- wurtzite AlN [P63mc], B on Al's site next to a vacancy of Al, charge -1, spin 1, about C1 symmetry, nucleus: Al with 4 N at 1.87 to 1.93 Å, 4.55 Å from the atom with the most spin: PBEsol on HSE06 geometries (remark: the isotropic part lacks core polarization) isotropic ²⁷Al hyperfine coupling a -10.2 MHz, axial ²⁷Al hyperfine coupling b (A∥ = a + 2b) 0.35 MHz
- sapphire (Al2O3), Sc atom occupying an Al lattice site, charge +1, spin 1/2, about C1 symmetry, nucleus: Al with 6 O at 1.84 to 1.97 Å, 1.92 Å from the atom with the most spin: r2SCAN on HSE06 geometries (remark: the isotropic part lacks core polarization) isotropic ²⁷Al hyperfine coupling a -13.1 MHz, axial ²⁷Al hyperfine coupling b (A∥ = a + 2b) 0.67 MHz